Ti₂InN MAX phase, (0001) in-plane biaxial strain of +3%, no out-of-plane cell relaxation by TPSS -> density of states within about 0.2 eV of the Fermi level 0.622 states/eV per atom
monoclinic AgCu₂In₅ in No. 8 by DFT-PBEsol -> density of states within about 0.2 eV of the Fermi level 0.320 states/eV per atom
TaPd2 in Immm by PBEsol+SOC -> density of states within about 0.2 eV of the Fermi level 0.593 states/eV per atom
orthorhombic IrNO₂F₆ in No. 65 by rev-vdW-DF2 -> density of states within about 0.2 eV of the Fermi level 0.700 states/eV per atom, spin polarisation near the Fermi level -99.97 %, largest spin moment on one atom 1.223 μB
orthorhombic HfZrTa₂NbC₅ in No. 44 by DFT-PBEsol -> density of states within about 0.2 eV of the Fermi level 0.317 states/eV per atom
cubic V₄RhPt in No. 216, biaxial ε∥ = +1.2%, (001) plane by DFT-PBEsol -> density of states within about 0.2 eV of the Fermi level 0.942 states/eV per atom, energy relative to the unstrained cell 3.365 meV/atom, mean in-plane stress, positive in tension 3.471 GPa
tetragonal Ru₂NiSn in No. 123 by DFT-HSE06 -> density of states within about 0.2 eV of the Fermi level 0.495 states/eV per atom, mean Fermi velocity 3.865 10⁵ m/s
tetragonal Ni₄AuAl₃ in No. 123 by LAK -> density of states within about 0.2 eV of the Fermi level 0.548 states/eV per atom
tetragonal RhPd₃Cu₄ in No. 139 by DFT-r2SCAN -> density of states within about 0.2 eV of the Fermi level 1.429 states/eV per atom, shear modulus (Hill average) 32.36 GPa, Young's modulus (Hill average) 91.62 GPa, elastic constant C11 285.0 GPa, elastic constant C12 74.79 GPa, elastic constant C13 180.8 GPa
LaIrAg in Imma by DFT-HSE06 -> density of states within about 0.2 eV of the Fermi level 0.310 states/eV per atom
TiIn2AlO6 in R3, +2% biaxial strain in the (0001) plane, other dimensions held by DFT-PBEsol -> density of states within about 0.2 eV of the Fermi level 0.377 states/eV per atom, spin polarisation near the Fermi level 75.12 %, largest spin moment on one atom 0.502 μB, energy relative to the unstrained cell 12.10 meV/atom, mean in-plane stress, positive in tension 8.956 GPa
Fe2Si in P-3m1, -0.5% biaxial strain in the (0001) plane by DFT-PBEsol -> density of states within about 0.2 eV of the Fermi level 0.583 states/eV per atom, spin polarisation near the Fermi level 53.28 %, largest spin moment on one atom 2.513 μB, magnetocrystalline anisotropy (positive for an easy axis) -0.038 meV/atom, magnetocrystalline anisotropy per volume (positive for an easy axis) -0.582 MJ/m³, orbital moment of the most magnetic element 0.015 μB